{"compound": "reaction of gaseous TiBr4 with 4 SiH3CH3(g) to give solid TiSi2, 2 SiBr2(g), 4 H2(g) and 4 CH4(g)", "method": "rev-vdW-DF2", "remark": "this method missed its lab check, putting depositions too far uphill", "electronic reaction energy ΔE_r [eV]": 1.39, "Gibbs free energy of reaction at 200 °C and 1 bar partial pressure of each gas [eV]": -1.31, "Gibbs free energy of reaction at 300 °C and 1 bar partial pressure of each gas [eV]": -1.86, "Gibbs free energy of reaction at 400 °C and 1 bar partial pressure of each gas [eV]": -2.42}
{"compound": "reaction Mo(C6H6)2(g) + 2 SiH2I2(g) → MoSi2(s) + 6 C2H2(g) + 2 H2(g) + 4 I(g)", "method": "optB88-vdW//rev-vdW-DF2", "remark": "this method missed its lab check, putting depositions too far uphill", "electronic reaction energy ΔE_r [eV]": 18.12, "Gibbs free energy of reaction at 200 °C and 1 bar partial pressure of each gas [eV]": 11.51, "Gibbs free energy of reaction at 300 °C and 1 bar partial pressure of each gas [eV]": 10.25, "Gibbs free energy of reaction at 400 °C and 1 bar partial pressure of each gas [eV]": 8.98}